DFT-PBE gives Ga<sub>2</sub>AlBN<sub>4</sub> (Pm, no. 6) (-2% isotropic strain within the (001) plane) a calculated smallest direct gap of 2.304 eV.
revPBE predicts that Ag3Cu3Sn2 (Pm) (+3% biaxial strain in the (001) plane) has a density of states within about 0.2 eV of the Fermi energy of 0.306 states/eV per atom and a mean in-plane stress (negative in compression) of 3.667 GPa.
PBE+U predicts that glaserite-type K<sub>3</sub>YV<sub>2</sub>O<sub>8</sub> has a magnetic moment of 0.0 μB/atom.
When Mg2Si (Fm-3m) is measured, the bulk modulus is 55 GPa (Voigt average from measured stiffnesses). DFT-PBEsol predicts that cubic Mg<sub>2</sub>Si has a bulk modulus of 56 GPa.
DFT-r2SCAN gives CsSnI<sub>2</sub>Br (Imma, no. 74) (C2/m configuration) (remark: doubtful: it includes the strain energy of another functional's geometry) a configurational energy (P4/mmm ordering taken as zero) of 3.547 meV per atom.
SevenNet-0 (machine-learned potential) predicts that MnPdTe<sub>2</sub> (P-3m1, no. 164) (-0.5% axial strain in the [0001] direction) has a mean atomic volume of 23 Å³/atom.
PW91 gives Cu<sub>6</sub>Ir<sub>3</sub>Pt (P-6m2, no. 187) ((0001) biaxial strain, ε<sub>∥</sub> = +2.4%, ε<sub>⊥</sub> = 0) a density of states within about 0.2 eV of the Fermi energy of 1.000 states/eV per atom.
r2SCAN+rVV10 predicts that a two-dimensional (2D) nanosheet of Hf<sub>2</sub>ZrS<sub>2</sub>Se<sub>4</sub> (uniaxial strain of +1.5% in the sheet plane, transverse to the shortest primitive vector) (remark: doubtful) has an electron band mass of 0.44 m_0.